Calculated properties

We ran RPBE//rev-vdW-DF2 on the reaction CH$_{2}$NC(CH$_{3}$)NC* + O* → CHNC(CH$_{3}$)NC* + OH* on the Co(0001) surface (remark: not checked against measurements) and found that its Δ$_{r}$E for separately adsorbed species is -0.01 eV.

We ran rev-vdW-DF2 on the elementary step Mo(PF$_{2}$)$_{2}$(PF$_{3}$)$_{3}$* + * → Mo(PF$_{2}$)(PF$_{3}$)$_{3}$* + PF$_{2}$* on Mo(110) (remark: this method puts whole depositions too far uphill; a bond is so stretched that an adsorbate may be little more than its pieces) and found that its Δ$_{r}$E for separately adsorbed species is -0.10 eV.

When the surface reaction NH$_{2}$NH_ads → NH$_{2}$N_ads + H_ads on TiN(100), N/Ti termination is calculated with rev-vdW-DF2 (remark: not checked against measurements), the Δ$_{r}$E for separately adsorbed species is 1.18 eV.

When the reaction Rh(EtCp)(chd)* → Rh(cyclo[CH2CHCHCHCHCH])(EtCp)* + H* on Rh(211) (chd: 1,3-cyclohexadiene) is calculated with rev-vdW-DF2 (remark: this method puts whole depositions too far uphill; a bond is so stretched that an adsorbate may be little more than its pieces), the Δ$_{r}$E for separately adsorbed species is -1.68 eV.

We ran rev-vdW-DF2//r²SCAN+rVV10 on the reaction HfCp2Me2 → Hf(C5H5)2Me* + Me* (HfCp2Me2 = bis(cyclopentadienyl)dimethylhafnium) at a full inhibitor layer of butanal (bound by butanal → C4H7O* + ½ H2; 4.0 per nm²), less one molecule per cell, on bare W(110) (1.48 nm² cell) (remark: not checked against measurements; other bonds change too; the inhibitors move aside, over an unknown barrier) and found that its reaction energy with the products still adsorbed, referenced to the separated reactants is -1.60 eV.

When the reaction [C2H3O2]* + Ru(PhEt)(Et-chd) → [C2H3O2]Ru(PhEt)* + Et-chd (Ru(PhEt)(Et-chd) = (1-ethyl-1,4-cyclohexadiene)(ethylbenzene)ruthenium) at a full inhibitor layer of acetic acid (bound by AcOH → C2H3O2* + ½ H2; 7.6 per nm²), less one molecule per cell, on bare Ru(0001) slab (supercell area of 1.57 nm²) is calculated with optB88-vdW//r²SCAN+rVV10 (remark: not checked against measurements), the reaction energy from the separated reactants to the separated products is 1.98 eV.

We ran optB88-vdW//r²SCAN+rVV10 on the reaction O-[C4H12NSi]* + HfCl4 → O-HfCl3* + [C4H12NSi]Cl at a full inhibitor layer of bis(dimethylamino)dimethylsilane (bound by SiMe2(NMe2)2 + H* → SiC4H12N* + C2H7N; 1.8 per nm²) on amorphous Al$_{2}$O$_{3}$ with 7.2 OH/nm² (supercell area of 1.11 nm²) (remark: not checked against measurements; one patch of a glass that a learned potential made; the separated products may be too high; the slab has a lower form) and found that its reaction energy from the separated reactants to the separated products is -0.32 eV.

We ran optB88-vdW//rev-vdW-DF2 on the surface reaction CH$_{4}$_ads → CH$_{3}$_ads + H_ads on HfN(100), Hf/N termination (remark: not checked against measurements; the program warned about an electronic state) and found that its Δ$_{r}$E for separately adsorbed species is -0.34 eV.

We ran optB88-vdW//r²SCAN+rVV10 on the reaction O-H* + HfCp(NMe2)3 → O-Hf(C5H5)(NMe2)2* + HNMe2 (HfCp(NMe2)3 = (cyclopentadienyl)tris(dimethylamido)hafnium) at a full inhibitor layer of methanesulfonic acid (bound by MeSO3H + OH* → CH3SO3* + H2O; 3.4 per nm²) on amorphous SiO$_{2}$ with 4.1 OH/nm² (supercell area of 1.45 nm²) (remark: not checked against measurements; a spectator ligand has slipped on or left its metal; one patch of a glass that a learned potential made; the slab has a lower form) and found that its reaction energy with the products still adsorbed, referenced to the separated reactants is 0.31 eV and its reaction energy from the separated reactants to the separated products is 0.99 eV.

We ran r²SCAN+rVV10//rev-vdW-DF2 on the reaction Rh(CH$_{3}$)F$_{5}$* + H* → RhF$_{5}$* + CH$_{4}$* on the Al/Rh-terminated RhAl(110) surface (remark: this method puts whole depositions too far uphill) and found that its Δ$_{r}$E for separately adsorbed species is -1.48 eV.

We ran rev-vdW-DF2//r²SCAN+rVV10 on the reaction O-H* + SiH3(NSi2H6) → O-SiH3* + disilazane (first ligand exchange) on hydroxylated m-HfO$_{2}$(-111) (2.3 terminal OH nm⁻², 2.3 bridging OH nm⁻²) (surface supercell of 1.31 nm²) (remark: not checked against measurements; other bonds change too) and found that its reaction energy from separated reactants to separated products is -0.47 eV, its pre-desorption reaction energy, from separated reactants to adsorbed products is -0.77 eV and its energy required to desorb the gaseous product is 0.30 eV.

When the reaction HCHO* → HCO* + H* on Mo/Si-terminated tetragonal MoSi2(110) is calculated with rev-vdW-DF2 (remark: not checked against measurements), the Δ$_{r}$E for separately adsorbed species is 0.02 eV.